{"compound": "wurtzite AlN", "space_group": "P63mc", "system": "C on N's site next to Li on Al's site, charge 0, spin 1/2, about Cs symmetry, nucleus: Al with 3 N at 1.87 to 1.89 Å and 1 C at 2.21 Å, 2.21 Å from the atom with the most spin, mean of 2 alike", "method": "PBEsol on HSE06 geometries", "remark": "this charge is never the stable one", "²⁷Al nuclear quadrupole coupling constant (NQCC) [MHz]": 12.2, "net spin within the atom's Voronoi cell [electrons]": 0.050}
{"compound": "alpha-Al2O3", "space_group": "R-3c", "system": "Y on Al's site next to a vacancy of Al, charge 0, spin 1/2, about C1 symmetry, nucleus: Al with 6 O at 1.86 to 1.94 Å, 1.89 Å from the atom with the most spin", "method": "PBEsol on HSE06 geometries", "remark": "a lower, rearranged state exists", "²⁷Al nuclear quadrupole coupling constant (NQCC) [MHz]": -2.90, "net spin within the atom's Voronoi cell [electrons]": -0.003}